First-principles data

rutile polymorph of TiO2, monodomain I-4 phase under (001) epitaxial strain of +3%, referred to ideal rutile axes a ≤ b, fixed-strain response at 0 K
functional: r2SCAN+rVV10 with PBEsol's Born charges and ε∞
remark: this method missed its lab check; undoped rutile TiO2 comes out much too soft
out-of-plane dielectric constant between fields of ±1 MV/cm: 211
change in out-of-plane polarization from 0 to 1 MV/cm: 18.61 μC/cm²
stored energy density U (E = 1 MV/cm, out of plane): 9.60 J/cm³

rutile polymorph of TiO2, (110) film strained 25% of the way to the lattice of RuO2, space group Cmm2, the ideal rutile cell's axes a ≤ b, single domain at 0 K and fixed strain
functional: GGA-PBEsol
remark: the same calculation in r2SCAN+rVV10 missed its lab check; functionals disagree on whether it's polar; the cell is polar, so this may be a frozen ferroelectric's response; its symmetry isn't settled; undoped rutile TiO2 comes out much too soft
out-of-plane dielectric constant between fields of ±1 MV/cm: 276
change in out-of-plane polarization from 0 to 1 MV/cm: 24.35 μC/cm²
stored energy density U (E = 1 MV/cm, out of plane): 8.41 J/cm³

Si-doped anatase TiO2 (1 Si replacing Ti per 8 f.u.), (001) film coherently strained by +2% in plane, P-42m, undistorted anatase frame with a ≤ b, monodomain at 0 K and fixed strain
functional: GGA-PBEsol
remark: the same calculation in r2SCAN+rVV10 missed its lab check
out-of-plane dielectric constant between fields of ±1 MV/cm: 24.3
change in out-of-plane polarization from 0 to 1 MV/cm: 2.06 μC/cm²
stored energy density U (E = 1 MV/cm, out of plane): 1.03 J/cm³

Ge-doped anatase TiO2 (7 Ge replacing Ti per 8 f.u.), single SQS, relaxed to zero stress, space group P-42m, ideal anatase axes with a ≤ b, single domain at 0 K and constant strain
functional: GGA-PBEsol
remark: the same calculation in r2SCAN+rVV10 missed its lab check
ΔD/(ε_0 ΔE) along b between E = ±1 MV/cm: 14.9
b-axis polarization induced by an electric field of 1 MV/cm: 1.23 μC/cm²
energy stored per unit volume in a 1 MV/cm field parallel to b: 0.62 J/cm³

perovskite-type LaScO3, (111)-oriented film under -2% biaxial strain, space group P21/c, pseudocubic axes with a ≤ b ≤ c, single domain, 0 K, constant strain
functional: GGA-PBEsol
remark: not checked against measurements
out-of-plane dielectric constant between fields of ±1 MV/cm: 29.8
change in out-of-plane polarization from 0 to 1 MV/cm: 2.55 μC/cm²
stored energy density U (E = 1 MV/cm, out of plane): 1.28 J/cm³

rutile polymorph of TiO2, (001) film strained to take up 50% of its lattice mismatch with WO2, single-domain I-4 phase, ideal rutile frame with a ≤ b, at 0 K and constant strain
functional: DFT-LDA
remark: the same calculation in r2SCAN+rVV10 missed its lab check; undoped rutile TiO2 comes out much too soft
out-of-plane dielectric constant between fields of ±1 MV/cm: 244
change in out-of-plane polarization from 0 to 1 MV/cm: 21.54 μC/cm²
stored energy density U (E = 1 MV/cm, out of plane): 11.36 J/cm³

perovskite-type SrHfO3, 0% biaxial strain in the (001) film plane, Pnma symmetry, pseudocubic axes a ≤ b, one domain, cell shape and volume fixed, 0 K
functional: DFT-LDA
remark: not checked against measurements
out-of-plane dielectric constant between fields of ±1 MV/cm: 27.3
change in out-of-plane polarization from 0 to 1 MV/cm: 2.33 μC/cm²
stored energy density U (E = 1 MV/cm, out of plane): 1.17 J/cm³

MgO/BeO superlattice (rock salt, (001) orientation), 4 and 2 cation planes in turn, stress-free, space group Pmn21, pseudocubic axes a ≤ b, single domain at 0 K and fixed strain
functional: DFT-LDA
remark: not checked against measurements; the rock-salt cell is probably only metastable; r2SCAN+rVV10 misses the rise in permittivity seen in real (Be,Mg)O films
finite-field dielectric constant along the stacking direction between ±1 MV/cm: 11.3
polarization change ΔP_⊥ under 1 MV/cm applied normal to the layers: 0.91 μC/cm²
W_st (1 MV/cm, E ⊥ layers): 0.45 J/cm³